Simulation summary

[DFT-PBEsol] α-cristobalite SiO2(101) surface with 4.9 single silanol groups per nm², band of the symmetric C-H stretch of CH3 bonded to N (4 modes per cell) at the reacting site after the step O-SiMe3* + SiH(NMe2)3 → O-SiH(NMe2)2* + SiMe3(NMe2) (earlier: SiMe3(NMe2) binds at O-H and loses NMe2 as HNMe2), 1.6 nm² cell (remark: not checked against measurements; the product may have lower forms): per-cell infrared absorption intensity for light polarized normal to the surface = 67 km/mol